First-principles data

With r²SCAN+U, we obtain for Mg3FeCr8O16 (P1) an average Bader volume per Mg atom of 5.2 Å³, an average Bader volume per Fe atom of 11.5 Å³, an average Bader volume per Cr atom of 7.6 Å³ and an average Bader volume per O atom of 12.7 Å³.
With DFT (r2SCAN), we obtain for monoclinic Ti4V2Al3C3 (C2/c, monoclinic) an average QTAIM charge of Ti of 1.43 e, an average QTAIM charge of V of 1.08 e, an average QTAIM charge of Al of -0.68 e and an average QTAIM charge of C of -1.95 e.
Calculations on hexagonal Ba3V2Se3S4 (P6_3, hexagonal) with r²SCAN+rVV10 yield a first-order pressure coefficient of the electronic gap of -28.5 meV/GPa, a calculated ∂E_g/∂(ln V) of 1.02 eV, a calculated direct-gap volume deformation potential a_V of 0.72 eV, a fractional change in magnetic moment per fractional change in volume of 0.09 and a bulk modulus (K) of 36.0 GPa.
With DFT (r2SCAN), we obtain for monoclinic Ca3CePu2N6 (C2/m, monoclinic) a m*_DOS (electrons) of 7.9 m₀, an effective density of states in the conduction band at 300 K of 5.6e+20 cm^-3, a ΔE to next CB (same spin) of 0.00 eV, a separation between the spin-up and spin-down conduction band minima of 0.33 eV, a hole eff. mass of 1.4 m₀ and a density-of-states mass m_d* for holes of 2.6 m₀.
Calculations on rhombohedral Sc4PtZn2Ga (R-3m, rhombohedral) with DFT (r2SCAN) yield a DOS(E_F) (with SOC) of 0.50 per eV per atom.
With DFT (r2SCAN), we obtain for orthorhombic Zr3CP (Cmcm, orthorhombic) an unscreened Drude plasma energy of 3.17 eV, an unscreened plasma energy (minimum over polarisation directions) of 2.66 eV, a lowest plasmon energy ħω_pl of 19.01 eV, a total solar absorptance of an opaque surface of 48 %, a luminous transmittance T_lum for a 10 nm thin film of 28 % and a hyperbolic bandwidth of 0.00 eV.
With DFT (r2SCAN), we obtain for AgCuHgSiSe4 (I-4) an E(VB) − E(VB−1) of 0.00 eV.
With r²SCAN+U, we obtain for monoclinic FeInCrF6 (C2, monoclinic) an elastic tensor component C11 of 69.5 GPa, an elastic tensor component C12 of 49.5 GPa, an elastic tensor component C13 of 25.1 GPa, an elastic tensor component C22 of 65.4 GPa, an elastic tensor component C23 of 26.8 GPa and an elastic tensor component C33 of 39.0 GPa.
Calculations on SrIrAl (P4/nmm) with DFT (r2SCAN) yield an atomic volume of 22.6 A^3/atom.
With DFT (r2SCAN), we obtain for LaY3 (Cmcm) an elastic tensor component C44 of 21.5 GPa, an elastic tensor component C55 of 20.1 GPa and an elastic tensor component C66 of 23.4 GPa.
Calculations on the 189Os Mössbauer parameters of double perovskite LiBa2OsO6 with DFT (r2SCAN) yield an Os Mössbauer isomer shift with respect to the ¹⁸⁹Ir source of -1.86 mm/s and an eQV_zz(Os) of 0.00 mm/s.
Calculations on orthorhombic Y3InC3 (Pmma, orthorhombic) with DFT (r2SCAN) (remark: metallic, and in good metals electrons carry most of the heat) yield a bulk modulus divided by modulus of rigidity of 1.63, a longitudinal sound velocity of 5.37 km/s, a sound velocity v_T (shear mode) of 3.12 km/s, a v_m of 3.47 km/s, a T_D of 389 K and a κ_min of 0.92 W/mK.